DFT results

amorphous In-Ga-Zn-O (In:Ga:Zn = 5:1:6), In atom (bonded to 4 O; to 5 O without the defect; 2.33 Å from the defect) at an O vacancy with one H 3.2 Å away (charge -1; as H on metal; the missing O was bonded to 1 In, 1 Ga and 1 Zn; the metals nearest to the vacant site are In at 1.7 Å, In at 2.0 Å, In at 2.3 Å, Zn at 2.3 Å and Zn at 3.7 Å) by LAK on r²SCAN geometries (remark: such values missed their lab check, which had only other elements; a learned potential made the glass; the structure isn't a minimum in HSE06; metals trap two of the electrons, and in HSE06 such forms are almost never as stable as charge +1) → QCC C_Q for In-115 216 MHz